First-principles data

When a near-interface O vacancy with added SH, for a-Al2O3 on a-InGaZnO4 (within non-crystalline InGaZnO4, 0.2 Å from interface no. 1) is calculated with HSE06 hybrid DFT (remark: one site in one model; the glass itself may hold the carrier; the passivant doesn't stay bonded at the defect; an unsure charge correction; this method missed its lab check), the Fermi level above the amorphous InGaZnO4 VBM at which charge states +5 and +3 have equal formation energy is 1.86 eV.
When near-interface oxygen vacancy in a-SiO2/a-InGaZnO4, structural model 2 (within non-crystalline SiO2, 1.7 Å from interface no. 1) is calculated with HISS (remark: one site in one model; includes a wider rearrangement of the stack; the same calculation in HSE06 missed its lab check), the Fermi level above the amorphous InGaZnO4 VBM at which charge states +2 and 0 have equal formation energy is 2.81 eV.
We ran TASK on O_i near the a-HfO2/a-InGaZnO4 interface (interface 1, 1.1 Å into a-InGaZnO4, bonds to 1 Hf + 1 O + 1 Zn (q = +2) and to 2 In + 1 Zn (q = -2)) (remark: one site in one model; a metastable level in HSE06; the glass itself may hold the carrier; includes a wider rearrangement of the stack; the defect moves or rebonds away from this site; the same calculation in HSE06 missed its lab check) and found that its Fermi level above the amorphous InGaZnO4 VBM at which charge states +1 and 0 have equal formation energy is 0.05 eV.